Computed values

Calculations on gallium fluoride (GaF3) (Im-3, No. 204) with r²SCAN + SOC yield a VB split-off energy of 0.027 eV, a valence-band spin-splitting energy of 0.00 meV, a coefficient α of the SOC-induced valence-band spin splitting of 0.00 eV Å, a spin splitting of the conduction band of 0.00 meV and a linear spin-splitting coefficient of the conduction band of 0.00 eV Å.
Calculations on C10H11NO4 (P-1, No. 2) with r²SCAN+rVV10 yield an energy separation between the two highest valence bands of 0.00 eV.
Calculations on CuNi2Mn (P4/mmm, No. 123) with r²SCAN yield a ΔHf of -0.13 eV per atom.
With r²SCAN+U, we obtain for W3Bi17O33 (P1, No. 1) an effective mass mn* for electrons 22° away from [1−10] of 1.3 m_0, an effective mass mn* for electrons 24° away from [111] of 2.3 m_0 and an effective mass mn* for electrons 12° away from [11−1] of 4.5 m_0.
Calculations on CsIn3O5 (Pnma) with r²SCAN yield an average QTAIM charge of Cs of 0.85 e, an average QTAIM charge of In of 1.90 e and an average QTAIM charge of O of -1.31 e.
With r²SCAN, we obtain for AgCs3F7 (P4/mbm, No. 127) a volume of 20.6 Å³ per atom.
Calculations on Sn8AlLa2 (P4/mmm, No. 123) with r²SCAN yield an electric field gradient (EFG) Vzz at lanthanum nuclei of 3.63 ×10²¹ V/m², an electric field gradient asymmetry η at the lanthanum nucleus of 0.00, an abs(CQ) for La of 18.1 MHz, a highest-frequency La NQR line of 3.87 MHz, an electric field gradient (EFG) Vzz at aluminum nuclei of 0.51 ×10²¹ V/m² and an electric field gradient asymmetry η at the aluminum nucleus of 0.00.
Calculations on Ti4AsPN2 (P-6m2, No. 187) with r²SCAN yield an ωp of 2.87 eV, a root-mean-square Fermi velocity of 3.95 ×10⁵ m/s, a figure of merit ρ0λ of 26.7 ×10⁻¹⁶ Ω m², a smallest intraband plasma frequency of 2.86 eV, a Drude plasma energy (maximum over directions) of 2.90 eV and a product of resistivity and electron mean free path along the most favourable axis of 25.8 ×10⁻¹⁶ Ω m².
With r²SCAN+rVV10, we obtain for KCsTe5 (Cm, No. 8) a Bader volume averaged over Cs sites of 37.3 Å³, a Bader volume averaged over K sites of 24.3 Å³ and a Bader volume averaged over Te sites of 42.9 Å³.
Calculations on AgZr5 (P4/mmm, No. 123) with r²SCAN yield a 4d-projected local density of states at the Fermi level per eV per zirconium atom of 1.06 and a 4d-projected local density of states at the Fermi level per eV per silver atom of 0.041.
Calculations on ZrCu4Te4 (I-42m, No. 121) with r²SCAN+rVV10 yield a Bader volume averaged over Cu sites of 16.7 Å³, a Bader volume averaged over Zr sites of 15.2 Å³ and a Bader volume averaged over Te sites of 34.4 Å³.
With r²SCAN, we obtain for Pt3Pd2Mo (Cmmm, No. 65) a ħω_p (intraband, unscreened) of 4.34 eV, a lowest unscreened intraband plasma energy over electric-field directions of 3.53 eV, a LSPR quality factor −ε′/ε″ (λ = 633 nm) of 0.28, a fraction of incident sunlight absorbed by an opaque specimen of 30 %, a luminous transmittance of a 10 nm thick film of 10 % and a width of the energy range where the principal components of Re ε differ in sign of 0.00 eV.